First-principles data

formula  space group  system  experimental value  method  formation energy from the elements [eV atom⁻¹]
NiAs  P63/mmc  started as wurtzite  NiAs (hexagonal, P63/mmc): formation enthalpy -72 kJ/mol (298 K)  DFT-PBE  -0.03
Na2InSn  F-43m  -  -  DFT-PBEsol  -0.14
ZrSiO4  P-421m  -  ZrSiO4 (phase not stated): formation enthalpy -2033 kJ/mol, or -3.512 eV/atom (298 K)  r2SCAN+D3(BJ)-ATM  -3.14
RuCo2  P-3m1  -  -  DFT-PBE  0.17